## BiCuO2 (R-3m)
HSE results
Debye temperature from elastic constants: 238.1 K

## HfNb4 (C2/m), on the lattice of TiNb4
r²SCAN results
Debye temperature from elastic constants: 258.6 K

## In₃S₄ (C2/m, #12)
PET-OMat-S (machine-learned potential) results
Debye temperature from elastic constants: 247.4 K

## Sr2AsI (R-3m)
GGA-PBEsol results
Debye temperature from elastic constants: 202.6 K